First-principles data

At the PBEsol level, tetragonal LiCaBN2 (I-4m2, No. 119) shows a bulk modulus B of 64 GPa. At the r2SCAN level, RuAsO4 (I41md) shows a bulk modulus B of 229 GPa. At the PET-OMat-S (machine-learned potential) level, triclinic Ag2Mg2In2TeSe5 (P1, No. 1) shows a bulk modulus B of 41 GPa. At the r2SCAN level, monoclinic CsRbHOBr (Cm, No. 8) shows a bulk modulus B of 14 GPa. According to PET-MAD-S 1.6 (machine-learned potential), monoclinic Pb3S2I2 (C2/m, No. 12) has a bulk modulus B of 19 GPa. At the HSE06 level, rhombohedral La2ZnAl3 (R-3m, No. 166) shows a bulk modulus B of 66 GPa. According to HSE06, Ti2Rh4SiGe (Cmmm) has a bulk modulus B of 240 GPa. At the PET-OMat-S (machine-learned potential) level, tetragonal ZrTi2InB (P4/mmm, No. 123) shows a bulk modulus B of 117 GPa. According to PET-OMat-S (machine-learned potential), tetragonal Sc2Ag3 (I4/mmm, No. 139) has a bulk modulus B of 80 GPa. According to PET-MAD-S 1.6 (machine-learned potential), monoclinic Ca3YAu4Li4 (Cm, No. 8) has a bulk modulus B of 38 GPa. According to PBEsol, monoclinic Ca2MnNi2 (C2/m, No. 12) has a bulk modulus B of 64 GPa. According to PET-OMat-S (machine-learned potential), rhombohedral NiSiO3 (R3c, No. 161) has a bulk modulus B of 222 GPa. According to PET-MAD-S 1.6 (machine-learned potential), Sc5Y3N8 (P4mm) has a bulk modulus B of 163 GPa. At the PET-OMAD-S (machine-learned potential) level, Sn5S4Te (C2/m) shows a bulk modulus B of 52 GPa. According to PET-OMat-S (machine-learned potential), ZrPd2Au (I4/mmm) has a bulk modulus B of 161 GPa. At the PET-OMat-S (machine-learned potential) level, tetragonal Hf2TaNbC4 (I4/mmm, No. 139) shows a bulk modulus B of 264 GPa.